First-principles data

compound & space group & theory & remark & highest-frequency Γ mode without LO–TO splitting [cm-1] \\
\hline
BaTi$_3$(BO$_3$)$_4$ & C2, No. 5 & r2SCAN+U & without LO-TO splitting & 1348 \\
Bi2Sn2Te5 & P-3m1 & r2SCAN+rVV10 & without LO-TO splitting & 160 \\
Ba$_3$Nb$_2$O$_2$(PO$_4$)$_4$ & P-1, No. 2 & r2SCAN meta-GGA & without LO-TO splitting & 1170 \\
CoAl$_2$F$_9$ & C2/m, No. 12 & r2SCAN+U & has imaginary modes; without LO-TO splitting & 746 \\
CuNi$_2$AsO$_6$ & R3, No. 146 & r2SCAN+U & without LO-TO splitting & 671 \\
BiVO$_3$ & P2$_1$/c, No. 14 & r2SCAN+U & without LO-TO splitting & 624 \\
MgHg$_2$Te$_3$ & Cmc2$_1$, No. 36 & r2SCAN+rVV10 & without LO-TO splitting & 255 \\
SrCuMgF6 & P-31c & r2SCAN meta-GGA & without LO-TO splitting & 526 \\
HfV$_3$O$_9$ & Cc, No. 9 & r2SCAN+U & without LO-TO splitting & 1026 \\
Sr2GdSbO6 & P21/c & r2SCAN meta-GGA & without LO-TO splitting & 729 \\
La5Pt2O12 & C2/m & r2SCAN meta-GGA & without LO-TO splitting & 638 \\
LaMg$_3$ & Fm-3m, No. 225 & r2SCAN meta-GGA & without LO-TO splitting & 230 \\
Fe2ScSnO6 & P1 & r2SCAN+U & without LO-TO splitting & 666 \\
kröhnkite-type Na$_2$Cd(SO$_4$)$_2$·2H$_2$O & - & r2SCAN meta-GGA & without LO-TO splitting & 3399 \\
orthorhombic BaGe$_2$ & - & r2SCAN meta-GGA & without LO-TO splitting & 289 \\
Ca2RhSbO6 & P21/c & r2SCAN meta-GGA & without LO-TO splitting & 699 \\